Computed values

Within PBE0-D3(BJ)//ωB97X-D3(BJ), the gas-phase dissociation OiPr → Me2CO + H (parent molecule: isopropoxyl radical) (remark: not checked against measurements) is found to have a BDE(0 K) of 0.53 eV.
Within r2SCAN-D4//ωB97X-D3(BJ), the gas-phase bond fission of WO₂I₂ yielding WO₂I + I (remark: not checked against measurements) is found to have a BDE(0 K) of 3.34 eV.
Within r2SCAN-D4//ωB97X-D3(BJ), the gas-phase dissociation C2F5COF → CF3CF2CO + F (parent molecule: pentafluoropropionyl fluoride) (remark: not checked against measurements) is found to have a BDE(0 K) of 5.02 eV.
the gas-phase bond fission of SbCl₂Br yielding SbClBr + Cl was studied in CCSD(T)//ωB97X-D3(BJ) (remark: not checked against measurements), where its BDE(0 K) equals 3.31 eV.
the gas-phase dissociation TiCpBr → TiCp + Br was studied in ωB97M-V//ωB97X-D3(BJ) (remark: not checked against measurements; a ground state's spin is unsure), where its BDE(0 K) equals 4.85 eV.
Within r2SCAN-D4//ωB97X-D3(BJ), the gas-phase dissociation ZrCp(NH2) → ZrCp + NH2 (remark: not checked against measurements; a ground state's spin is unsure) is found to have a BDE(0 K) of 4.21 eV.
Within PBE0-D3(BJ)//ωB97X-D3(BJ), the gas-phase dissociation Zr(NH2)4 → Zr(NH2)3 + NH2 (remark: not checked against measurements) is found to have a BDE(0 K) of 4.10 eV.
the unimolecular gas-phase decomposition of GeF₂(NH₂)₂ to GeF₂(NH₂) + NH₂ was studied in ωB97M-V//ωB97X-D3(BJ) (remark: not checked against measurements), where its BDE(0 K) equals 3.79 eV.
Within B2GP-PLYP-D3(BJ)//ωB97X-D3(BJ), the gas-phase dissociation GeHMe2Cl → GeHMe2 + Cl (remark: not checked against measurements) is found to have a BDE(0 K) of 4.36 eV.
the gas-phase dissociation PHEt → PH + C2H5 was studied in r2SCAN-D4//ωB97X-D3(BJ) (remark: not checked against measurements), where its BDE(0 K) equals 2.58 eV.
the dissociation of an isolated Sn(allyl) molecule into atomic tin and an allyl radical was studied in PBE0-D3(BJ)//ωB97X-D3(BJ) (remark: not checked against measurements; an atom's spin-orbit lowering may be too small), where its BDE(0 K) equals 2.05 eV.
the gas-phase dissociation Mo(iPrCp)H → MoH + iPrCp was studied in PBE0-D3(BJ)//ωB97X-D3(BJ) (remark: not checked against measurements; a ground state's spin is unsure), where its BDE(0 K) equals 2.94 eV.